Ta(110) (clean surface), C atom (bonded to 3 H and C) of intact adsorbed acetic acid, surface coverage 0.81 nm⁻²; PBEsol ΔSCF on r2SCAN+rVV10 geometries (remark: not checked against measurements; at best metastable, as a reacted form is lower); work-function-corrected C 1s BE shift (adsorbate-free surface Φ added) relative to C bonded to 3 H and C in gas-phase AcOH -1.23 eV
α-cristobalite SiO<sub>2</sub>(101) slab with 4.9 single Si–OH groups per square nanometer of surface, reaction O-Si(SiCl3)Cl(OH)* + H2O → O-Si(SiCl3)(OH)2* + HCl (co-reactant's ligand exchange; following O-H* + Si2Cl6 → O-Si(SiCl3)Cl2* + HCl and then O-Si(SiCl3)Cl2* + H2O → O-Si(SiCl3)Cl(OH)* + HCl; the grafted Si is bonded to one O of the surface; SiCl3 = trichlorosilyl), cell area 1.63 nm²; r2SCAN+rVV10; energy of the slab's highest occupied state with respect to vacuum prior to reaction -7.73 eV; vacuum-referenced LUMO level of the slab prior to the reaction -1.68 eV; out-of-plane dipole moment change per cell from the starting surface to the transition state (outward positive) -0.48 e Å; Hirshfeld charge on the reacting Si atom in the transition state 0.42 e
amorphous In-Ga-Zn-O (In:Ga:Zn = 2:3:1), hydroxyl's H at interstitial H (charge -1; with two electrons trapped on metals); DFT-r2SCAN (remark: such values missed their lab check, which had only other elements; a learned potential made the glass; some sites may ionize in a larger cell; some sites aren't minima in HSE06; some sites include a lasting rearrangement of the glass; most sites are probably less stable than at charge +1); mean abs(C_Q) for ²H over the 4 sites whose O is coordinated to 2 In + 1 Zn 0.201 MHz; mean ²H abs(C_Q), 3 sites whose O is bonded to 3 In 0.239 MHz; mean abs(C_Q) for ²H over the 7 sites whose O is coordinated to 1 In + 1 Ga 0.179 MHz; mean abs(C_Q) for ²H over the 3 sites whose O is coordinated to 1 In + 1 Zn 0.258 MHz
HfZrO<sub>4</sub> in Pc, No. 7, (F<sub>O</sub>–H<sub>i</sub>) defect complex, on the O sublattice with 1 Hf and 2 Zr neighbours, average bond length 2.11 Å, total magnetization 0 μB for q = +2 and 1 μB for q = +1; HISS (remark: one charge is never the lowest (negative U); the pair isn't bound at some charges; this method missed its lab check); (2+/1+) charge transition level above the VBM 5.81 eV; (2+/1+) charge transition level below the CBM 0.69 eV